First-principles data

* CdNbVO6 (#38): SG4 bulk modulus B_0 60 GPa
* Y2ZrO5 (#15), V_{Y}× center, 32-atom supercell, elemental reference states: DFT-PBEsol formation energy 13.20 eV